Simulation summary

LaSc2LuO6 in R3
functional: PBEsol
mass density: 6.469 g/cc
average nearest-neighbour interatomic distance: 2.100 Å
unit-cell edge length a: 5.594 Å
unit-cell parameter c: 14.20 Å

NbAg in P63/mmc
functional: PBEsol
mass density: 8.479 g/cc
average nearest-neighbour interatomic distance: 2.682 Å
unit-cell edge length a: 4.156 Å
unit-cell parameter c: 5.258 Å
mean distance d_avg of the 8 nearest atoms from the Ag site: 2.709 Å

In2B4As3P3 in Amm2
functional: PBE+D3(BJ)
mass density: 4.533 g/cc
average nearest-neighbour interatomic distance: 2.057 Å
unit-cell edge length a: 5.723 Å
unit-cell parameter b: 3.167 Å
unit-cell parameter c: 23.87 Å
average distance from the As site to its first coordination shell: 1.979 Å

TaNb3Te8 in P2/m
functional: PBE+D3(BJ)
mass density: 7.989 g/cc
average nearest-neighbour interatomic distance: 2.789 Å
unit-cell edge length a: 6.239 Å
unit-cell parameter b: 3.596 Å
unit-cell parameter c: 13.86 Å
lattice angle β of the conventional cell: 98.41 °

AgCuN in P-6m2
functional: PBEsol
mass density: 7.804 g/cc
average nearest-neighbour interatomic distance: 1.969 Å
unit-cell edge length a: 3.260 Å
unit-cell parameter c: 4.287 Å
shortest interatomic distance involving Ag: 2.143 Å

ZrSiC2 in P3m1, P3m1 ordered phase, 12% dissimilar pairs
functional: PBE
mass density: 4.436 g/cc
average nearest-neighbour interatomic distance: 2.003 Å
unit-cell edge length a: 3.330 Å
unit-cell parameter c: 22.35 Å

ordered AgIn0.5Ga0.5S2 in Ama2
functional: PBE
mass density: 4.587 g/cc
average nearest-neighbour interatomic distance: 2.392 Å
unit-cell edge length a: 8.116 Å
unit-cell parameter b: 8.225 Å
unit-cell parameter c: 11.46 Å
mean distance d_avg of the 4 nearest atoms from the S site: 2.499 Å

NiFe in Pm-3m
functional: PBE
mass density: 8.206 g/cc
average nearest-neighbour interatomic distance: 2.469 Å
unit-cell edge length a: 2.851 Å
mean distance d_avg of the 8 nearest atoms from the Ni site: 2.469 Å
experimental value: NiFe (tetrataenite, P4/mmm): density 8.275 g/cm³ (calculated from cell)

cubic InN
functional: PBEsol
mass density: 6.890 g/cc
average nearest-neighbour interatomic distance: 2.160 Å
unit-cell edge length a: 4.989 Å
shortest interatomic distance involving In: 2.160 Å
experimental value: density 6.97 g/cm³ (cubic, X-ray), a = 4.98 Å (3C, 298 K)

GeC7 in P-43m, (001) in-plane biaxial strain of -1%
functional: PBE
mass density: 4.562 g/cc
average nearest-neighbour interatomic distance: 1.646 Å
shortest Ge–neighbor distance in the first coordination shell: 1.817 Å
first-shell Ge bond distance (max.): 1.817 Å
(001) out-of-plane strain: 0.429 %

Pb3CGe2 in P3m1
functional: PBE
mass density: 7.519 g/cc
average nearest-neighbour interatomic distance: 2.556 Å
unit-cell edge length a: 4.291 Å
unit-cell parameter c: 10.79 Å
average distance from the Pb site to its first coordination shell: 2.633 Å

NiSb3 in Im-3, -1% biaxial strain in the (110) plane
functional: PBE
mass density: 7.184 g/cc
average nearest-neighbour interatomic distance: 2.575 Å
shortest Ni–neighbor distance in the first coordination shell: 2.570 Å
first-shell Ni bond distance (max.): 2.593 Å
(110) out-of-plane strain: 0.893 %

Ti in Im-3m
functional: PBE
mass density: 4.632 g/cc
average nearest-neighbour interatomic distance: 2.814 Å
unit-cell edge length a: 3.250 Å
mean distance d_avg of the 8 nearest atoms from the Ti site: 2.814 Å
experimental value: density 4.35 g/cm³ (β, high-temperature phase, first solid formed on freezing), a = 3.33 Å (β (bcc))

As4SeO in Pc
functional: rev-vdW-DF2
mass density: 5.367 g/cc
average nearest-neighbour interatomic distance: 2.280 Å
unit-cell edge length a: 6.247 Å
unit-cell parameter b: 10.85 Å
unit-cell parameter c: 3.773 Å
lattice angle β of the conventional cell: 107.3 °

Pb2FeI6 in Fm-3m
functional: LDA
mass density: 7.514 g/cc
average nearest-neighbour interatomic distance: 2.753 Å
unit-cell edge length a: 10.29 Å
mean distance d_avg of the 12 nearest atoms from the Pb site: 3.638 Å

NbWSi4 in F222
functional: PBEsol
mass density: 7.749 g/cc
average nearest-neighbour interatomic distance: 2.527 Å
unit-cell edge length a: 4.665 Å
unit-cell parameter b: 8.292 Å
unit-cell parameter c: 8.622 Å
mean distance d_avg of the 14 nearest atoms from the Nb site: 2.821 Å